formula & space group & system & theory & remark & a$_{iso}$(²⁷Al) [MHz] & ²⁷Al dipolar hyperfine coupling b (A$_{∥}$ = a$_{iso}$ + 2b) [MHz] \\
\hline
aluminium nitride (AlN) & - & defect pair of a Be dopant on an Al site and a Zn dopant on an Al site, charge +1, spin 3/2, about Cs symmetry, nucleus: Al with 4 N at 1.87 to 1.92 Å, 3.79 Å from the atom with the most spin, mean of 2 alike & r2SCAN on HSE06 geometries & a lower, rearranged state exists; a state with opposed spins is lower; the ground state is unsure; the isotropic part lacks core polarization & -8.14 & 0.28 \\
α-Al2O3 & R-3c & Ca on Al's site next to Mg on Al's site, charge -1, spin 1/2, about C1 symmetry, nucleus: Al with 6 O at 1.85 to 1.98 Å, 1.85 Å from the atom with the most spin & DD-PBE0 on HSE06 geometries & the isotropic part lacks core polarization & -12.7 & 0.99 \\